We ran r²SCAN ΔSCF on r²SCAN+rVV10 geometries on a surface W atom (bonded to 10 W, and to S of the adsorbate; level with the adsorbate-free surface's top heavy atom) beside intact adsorbed thiophene on adsorbate-free W(110) (coverage 0.88 per nm²) (remark: its lab check passed, but had no case like this; at best metastable, as a reacted form is lower) and found that its binding energy of the W 4f7/2 photoemission line (zero at the Fermi level, calibrated using one measured line) is 31.06 eV, its W 4f7/2 core-level shift with respect to the substrate line is -0.33 eV, its initial-state contribution to the W 4f7/2 core-level shift relative to the substrate peak is -0.18 eV and its W 4f7/2 final-state shift vs. the substrate line is -0.15 eV.